First-principles data

We ran r²SCAN+rVV10 on FE Hf0.5Zr0.5O2(111) (Pca2_1) between (111)-oriented rhodium plates with no voltage across them (4 cation planes thick, ordered alloy, fcc Rh strained to fit the film, abrupt single-domain model, polarization counted from cubic fluorite, at the interface that the polarization points away from) (remark: not checked against measurements) and found that its areal density of contacts from the film's Hf to the electrode's Rh is 15.5 per nm², its shortest length of contacts from the film's Hf to the electrode's Rh is 2.94 Å and its mean length of contacts from the film's Hf to the electrode's Rh is 3.39 Å.